Calculated properties

* ilmenite-type ZnMnO3: r²SCAN+rVV10 shear modulus μ 67 GPa, E-modulus 182 GPa
* Cu2CdSiTe2S2 (space group C2): r²SCAN ΔHf -0.40 eV atom⁻¹
* FeZn7 (space group Fm-3m): phonons alone in PBEsol, with the spins held in order, at 300 K electron mean free path due to electron-phonon scattering at 300 K 16.9 nm, electron-phonon resistivity ρe-ph at T = 300 K 8.02 μΩ·cm
* zinc blende GaAs (space group F-43m): HSE ΔHf -0.45 eV atom⁻¹; vs expt.: formation enthalpy = -71 kJ/mol
* AlTa2O6 (space group Cmmm), no spin: HSE calculated bandgap energy 1.27 eV
* Er2GeSi2 (space group Immm): r²SCAN intraband plasma energy at the r2SCAN level 4.10 eV, r2SCAN square-wire resistivity ρ (w = 8 nm, T = 300 K) 32.1 μΩ·cm, Ziman resistivity ρe-ph at T = 77 K (r²SCAN) 4.12 μΩ·cm, r2SCAN Drude scattering time τ at 300 K 12.2 fs, temperature coefficient of resistivity (TCR) due to electron-phonon scattering at 300 K 0.363 % per K, ratio of the largest to the smallest principal resistivity calculated with r2SCAN 1.77
* Ti3Zn2Ga (space group Cmmm): GGA-PBEsol ρ_calc 6.39 g cm⁻³, energy relative to the most stable decomposition products -1 meV/atom, N(EF) 0.97 per eV per atom
* YCoSn (space group Pnma): r²SCAN ΔHf -0.50 eV atom⁻¹